Calculated properties

| Compound | Case | Theory | Remark | Result |
|---|---|---|---|---|
| SiH2CH3 adsorbed on Si-terminated IrSi(011) (axes b < a < c) precovered with 19.1 Ir per nm² | 1.57 nm² cell | RPBE//rev-vdW-DF2 | the same calculation in rev-vdW-DF2 missed its lab check on clean surfaces; an adsorbed state may be short-lived | formation energy (against CH4(g), SiH4(g) and H2(g)) -0.52 eV; change in adsorption energy from the clean surface (positive if weaker) 0.06 eV |
| Al(CH3)2 adsorbed on Al-terminated γ-TiAl(110) precovered with 17.5 Al per nm² | 1.37 nm² cell | optB88-vdW//rev-vdW-DF2 | the same calculation in rev-vdW-DF2 missed its lab check on clean surfaces; an adsorbed state may be short-lived | formation energy (against Al(s), CH4(g) and H2(g)) 0.58 eV; change in adsorption energy from the clean surface (positive if weaker) 0.16 eV |
| N_O defect near the interface between amorphous Al2O3 and the amorphous InGaZnO4 beneath it | 6.6 Å into the amorphous InGaZnO4 from interface 2, at a site bonded to 2 Ga + 1 In + 1 Zn, Fermi level at the VBM of amorphous InGaZnO4, against N2 molecules and O2 molecules | hybrid DFT (HSE06) | one site in one model; includes a wider rearrangement of the stack; not converged with the cell's size; its depth differs with its charge; not checked against measurements | formation energy (charge +1) 2.97 eV |
| Pt(PF3) on the (111) surface of platinum | - | optB88-vdW//rev-vdW-DF2 | the same calculation in rev-vdW-DF2 missed its lab check | formation energy (against Pt(s), HF(g), PH3(g) and H2(g)) -2.42 eV |
| gallium on the aluminum site near the Al2O3/GaN(0001) interface | 4.9 Å into the amorphous Al2O3 from interface 2, the N face, (000-1), of GaN against Al2O3, at a site bonded to 5 O, Fermi level at the VBM of GaN, against α-Ga and fcc Al | DFT (r2SCAN) | one site in one model; includes a wider rearrangement of the stack; not checked against measurements | formation energy (charge -1) 7.60 eV |
| near-interface H_i at the GaAs(110)/HfO2 interface | 1.9 Å into the GaAs from interface 2, the lower (110) face of GaAs against HfO2, bonded to 1 As + 1 Ga at charge +1, bonded to 1 Ga at charge -1, Fermi level at the VBM of GaAs, against H2 molecules | DFT (r2SCAN) | one site in one model; its depth differs with its charge; not checked against measurements | formation energy (charge +1) 0.97 eV |
| atomic H on Al–Co-terminated CoAl(110) in the presence of 5.5 adsorbed AlCl per nm² | 0.91 nm² cell | optB88-vdW//rev-vdW-DF2 | the same calculation in rev-vdW-DF2 missed its lab check on clean surfaces | formation energy (against H2(g)) -0.61 eV; change in adsorption energy from the clean surface (positive if weaker) 0.07 eV |
| cyclo[CCHCHCHCH] adsorbed on Ru/Si-terminated CsCl-type RuSi(110) precovered with 14.4 Si per nm² | 0.97 nm² cell | optB88-vdW//rev-vdW-DF2 | the same calculation in rev-vdW-DF2 missed its lab check on clean surfaces | formation energy (against CH4(g) and H2(g)) 5.69 eV; change in adsorption energy from the clean surface (positive if weaker) 0.02 eV |
| interstitial O near the interface of SiO2 on the polar faces of 4H-SiC | 5.0 Å into the amorphous SiO2 from interface 2, the C face, (000-1), of 4H-SiC against SiO2, bonded to 2 Si at charge 0, bonded to 2 Si at charge -2, Fermi level at the VBM of 4H-SiC, against O2 molecules | HISS | one site in one model; not checked against measurements | formation energy (charge 0) 1.29 eV |
| N2 interstitial in amorphous Ga-Zn oxide with a cation ratio of Ga:Zn = 1:5 | at a site beside a void where it rests at charge 0 as an N2 molecule, with N bonded to no metal, and N bonded to Zn at 2.44 Å, Fermi level at the conduction band minimum, against N2 gas | HISS | a learned potential made the glass; not checked against measurements; without dispersion; one site in one model | formation energy (charge 0) 1.39 eV |
| interstitial oxygen near the interface between amorphous La2O3 and the underlying amorphous SiO2 | 1.8 Å into the amorphous La2O3 from interface 1, bonded to 4 La at charge +2, bonded to 4 La at charge -2, Fermi level at the VBM of amorphous La2O3, against O2 molecules | HISS | one site in one model; the defect moves or rebonds away from this site; not converged with the cell's size; not checked against measurements | formation energy (charge +1) -1.72 eV; formation energy (charge 0) -0.52 eV |
| Ga on As's site near the interface of Al2O3 on As-terminated GaAs(001) | 1.5 Å into the GaAs from interface 2, the lower As-terminated (001) face of GaAs against Al2O3, at a site bonded to 1 Al + 1 As + 2 Ga, Fermi level at the VBM of GaAs, against α-Ga and grey As | DFT (r2SCAN) | one site in one model; not checked against measurements | formation energy (charge -1) 1.51 eV; formation energy (charge -2) 2.16 eV |
| Hf(N(CH3)2)4(NH2) on Hf/N-terminated HfN(100) | - | r²SCAN+rVV10//rev-vdW-DF2 | the same calculation in rev-vdW-DF2 missed its lab check | formation energy (against Hf(s), CH4(g), NH3(g) and H2(g)) 0.72 eV |
| SiHCl2 on δ-Ni2Si(100) in the b < a < c setting, Ni-terminated, precovered with CO (5.7 nm⁻²) | 1.05 nm² cell | optB88-vdW//rev-vdW-DF2 | the same calculation in rev-vdW-DF2 missed its lab check on clean surfaces; the layer rearranges into a higher form than its reference, and a lower one may exist | formation energy (against HCl(g), SiH4(g) and H2(g)) -2.84 eV; change in adsorption energy from the clean surface (positive if weaker) 0.40 eV |
| RhO(CH2CHCH2) on the (100) surface of rhodium | - | RPBE//rev-vdW-DF2 | the same calculation in rev-vdW-DF2 missed its lab check | formation energy (against Rh(s), CH4(g), H2O(g) and H2(g)) 4.35 eV |
| Ru(Me-amd)2 adsorbed on Al/Ru-terminated RuAl(110) | Me-amd: N,N'-dimethylacetamidinate | r²SCAN+rVV10//rev-vdW-DF2 | the same calculation in rev-vdW-DF2 missed its lab check; the slab's lower magnetic state isn't used | formation energy (against Ru(s), CH4(g), NH3(g) and H2(g)) 7.29 eV |
| NH2* on CH2CHCH2-precovered Ru(0001), 2.9 CH2CHCH2 nm⁻² | 1.02 nm² cell | RPBE//rev-vdW-DF2 | the same calculation in rev-vdW-DF2 missed its lab check on clean surfaces | formation energy (against NH3(g) and H2(g)) 0.14 eV; change in adsorption energy from the clean surface (positive if weaker) 0.32 eV |
| Al/Cu-terminated θ-CuAl2(101) with adsorbed cyclo[CH2CH2CHCHCH] | - | rev-vdW-DF2 | this method missed its lab check | formation energy (against CH4(g) and H2(g)) 4.68 eV |
| Zn_Al defect near the interface between amorphous Al2O3 and the amorphous InGaZn4O7 beneath it | 0.9 Å into the amorphous Al2O3 from interface 2, at a site bonded to 5 O, Fermi level at the VBM of amorphous InGaZn4O7, against hcp Zn and fcc Al | HISS | one site in one model; not converged with the cell's size; a hybrid's energy for a metal is a doubtful reference; not checked against measurements | formation energy (charge +1) 4.60 eV; formation energy (charge -1) 7.21 eV |
| AlH(CH3) adsorbed on the Al/Ni-terminated (110) surface of NiAl precovered with 3.0 Me-amd per nm² | 1.64 nm² cell, Me-amd: N,N'-dimethylacetamidinate | optB88-vdW//rev-vdW-DF2 | the same calculation in rev-vdW-DF2 missed its lab check on clean surfaces | formation energy (against Al(s) and CH4(g)) -0.51 eV |
| V_Si near the interface of HfO2/SiO2 on Si(001) | 4.4 Å into the Si from interface 1, the upper (001) face of Si against SiO2, at a site bonded to 4 Si, Fermi level at the VBM of Si, against Si | DFT (r2SCAN) | one site in one model; a nearby site is lower; a lower state of another sort isn't counted; not checked against measurements | formation energy (charge +1) 3.92 eV; formation energy (charge -1) 4.31 eV |
| interface-adjacent O vacancy for o-Hf0.5Zr0.5O2(100) on a-Al2O3 | 3.4 Å into the amorphous Al2O3 from interface 1, at a site bonded to 3 Al, Fermi level at the VBM of orthorhombic Hf0.5Zr0.5O2, against O2 molecules | hybrid DFT (HSE06) | one site in one model; not checked against measurements | formation energy (charge +1) 2.01 eV; formation energy (charge 0) 5.93 eV |
| an O vacancy holding one H in amorphous In-Mg oxide (In:Mg = 5:1) | mean over sites, Fermi level at the conduction band minimum, against ½O2 and ½H2 | DFT (r2SCAN) | a learned potential made the glass; not checked against measurements | formation energy (charge +1) 2.77 eV |
| Zn_Hf defect near the interface between amorphous HfO2 and the amorphous InGaZn4O7 beneath it | 2.5 Å into the amorphous HfO2 from interface 1, at a site bonded to 7 O, Fermi level at the VBM of amorphous InGaZn4O7, against hcp Zn and hcp Hf | DFT (r2SCAN) | one site in one model; not checked against measurements | formation energy (charge +1) 8.94 eV; formation energy (charge 0) 9.35 eV; formation energy (charge -1) 10.18 eV; formation energy (charge -2) 10.89 eV |